DFT results

HSE06 on r2SCAN geometries run on amorphous In2O3, O atom (bonded to 4 In; 3.57 Å from the defect) at interstitial H (charge -1; as H on metal; nearest metals In at 1.8 Å, In at 2.0 Å, In at 2.5 Å, In at 3.3 Å and In at 3.7 Å) (remark: such values missed their lab check; a learned potential made the glass; usually not the lowest form at this charge) finished: ¹⁷O quadrupolar coupling constant C_Q = -3.37 MHz
r2SCAN+rVV10//rev-vdW-DF2 run on reaction Al(Cp)* → Al* + (Cp)* on Al/Rh-terminated RhAl(110) (remark: the same calculation in rev-vdW-DF2 missed its lab check; DFT didn't follow the whole path) finished: barrier height from the adsorbed reactant to the transition state = 1.10 eV, saddle-point energy with respect to the gaseous reactant = -2.50 eV
DD-r2SCAN run on monoclinic ZrO2 in P21/c, N on O's site next to a vacancy of O, in its lowest form at each charge (remark: not checked against measurements) finished: ε(+/0) − Ev = 4.34 eV, pressure coefficient of ε(+1/0) − EV = 0 meV/GPa, pressure coefficient of the (+1/0) transition level relative to the conduction band, as depth below the CBM = 2 meV/GPa
RPBE ΔSCF on r2SCAN+rVV10 geometries run on O-precovered Ru(0001) (0.25 ML, hcp sites, 2×2), C atom (bonded to H, 2 C and Ru; one of 9 alike) of intact adsorbed RuCp2, θ = 0.99 nm⁻² (remark: its lab check passed, but had no case like this; the hole is probably overscreened in this small cell; a charge-transfer final state, so the main line may lie higher) finished: C 1s core-level binding energy relative to EF (calibrated against one experimental peak) = 284.90 eV
transition-state theory on HSE06-D3(BJ)//r2SCAN+rVV10 run on amorphous SiO₂ film surface with an areal OH density of 4.1/nm², reaction O-[C3H9Si]* + WCl5 → O-WCl4* + [C3H9Si]Cl at a full inhibitor layer of (dimethylamino)trimethylsilane (bound by SiMe3(NMe2) + H* → SiC3H9* + C2H7N; 2.8 per nm²), 10 Pa gas pressure, 1.45 nm² cell (remark: not checked against measurements; one patch of a glass that a learned potential made; the slab has a lower form; with estimated vibrations) finished: log10 of net reaction events per site per second at 250 °C, disregarding competing reactions = -13.8, log10 of net reaction events per site per second at 400 °C, disregarding competing reactions = -10.8, log10 of net reaction events per site per second at 550 °C, disregarding competing reactions = -8.9
r2SCAN ΔSCF run on zinc-blende SiGe in F-43m, interstitial F next to interstitial O, an ordered alloy, charge -1, atom: Si with 1 O at 1.63 Å, 1 F at 1.78 Å and 3 Ge at 2.38 to 2.49 Å, 1.6 Å from the defect (remark: such values missed their lab check; one k-point can split like atoms by about 0.3 eV; the frozen core may make Si's shifts 10 to 20% too large) finished: EB(Si 2p) − EB(Si 2p, perfect crystal) = 0.40 eV, Si 2p initial-state CLS vs. defect-free bulk = -0.05 eV, final-state term of the Si 2p CLS (referenced to the defect-free bulk) = 0.45 eV
ωB97M-V//r2SCAN+rVV10 run on amorphous Al2O3 with 7.2 OH per nm², inhibitor layer of butylsilane (bound by SiH3(nBu) + H* → SiC4H11* + H2), 1.11 nm² cell (remark: r2SCAN+rVV10 missed its lab check on layers' densities and losses; one patch of a glass that a learned potential made; sensitive to the site; the slab has a lower form) finished: coverage at saturation, defined by site exhaustion or by further molecules gaining over 0.5 eV less than the first = 3.6 molecules per nm²
HSE06 on r2SCAN geometries run on a-InGaZnO (In:Ga:Zn = 1:3:2), Ga atom (neighbours O at 1.85, 1.86 and 1.90 Å; H at 1.62 Å; nearest metal Ga at 2.83 Å; 1.62 Å from the defect) at an O vacancy holding one H (charge 0; as H on metal; the missing O was bonded to 2 Ga and 1 Zn; nearest metals Ga at 1.8 Å, Ga at 1.9 Å, Zn at 2.6 Å, Ga at 3.5 Å and Zn at 3.6 Å) (remark: not checked against measurements; a learned potential made the glass; this method's Ga and In couplings were 30 to 70% too small in two measured radicals; the isotropic part lacks core polarization; this form is never the stable one in HSE06) finished: A_iso(⁶⁹Ga) = 875 MHz, smallest-magnitude principal value of the ⁶⁹Ga hyperfine tensor = 847 MHz, ⁶⁹Ga hyperfine tensor eigenvalue of second-largest magnitude = 848 MHz, largest-magnitude principal value of the ⁶⁹Ga hyperfine tensor = 930 MHz